Simulation summary

* Ge3Si2C (space group P3m1, #156), Al-on-Ge substitution (next to 3 Ge and 1 Si), 1 out of 12: PET-OMAD-S (machine-learned potential) energy of substitution 0.5 eV